DFT results

Calculations on CdFe2F6 in P42/mnm with r2SCAN+U shifted to the HSE06 gap yield a calculated excess of the optical onset over the energy gap of 2.66 eV, a direct absorption edge (α = 10 μm⁻¹) of 6.32 eV, a linear absorption coefficient (direct transitions, 589 nm) of 0.00 per μm and a limiting efficiency of a 0.5-micrometre-thick solar cell based on the direct absorption spectrum of 0.4 %.
With r2SCAN+rVV10 shifted to the HSE06 gap, we obtain for LaIn2PuTe4 in P2/m a calculated excess of the optical onset over the energy gap of 0.27 eV, a direct absorption edge (α = 10 μm⁻¹) of 2.15 eV, a linear absorption coefficient (direct transitions, 589 nm) of 9.0 per μm and a limiting efficiency of a 0.5-micrometre-thick solar cell based on the direct absorption spectrum of 16.5 %.
Calculations on C13H14N2O6 in P1 with r2SCAN+rVV10 shifted to the HSE06 gap yield a calculated excess of the optical onset over the energy gap of 0.00 eV, a direct absorption edge (α = 10 μm⁻¹) of 2.41 eV, a linear absorption coefficient (direct transitions, 589 nm) of 0.00 per μm and a limiting efficiency of a 0.5-micrometre-thick solar cell based on the direct absorption spectrum of 14.3 %.
Calculations on AlS in C2/m with r2SCAN+rVV10 shifted to the HSE06 gap yield a calculated excess of the optical onset over the energy gap of 0.34 eV, a direct absorption edge (α = 10 μm⁻¹) of 3.27 eV, a linear absorption coefficient (direct transitions, 589 nm) of 0.00 per μm and a limiting efficiency of a 0.5-micrometre-thick solar cell based on the direct absorption spectrum of 11.6 %.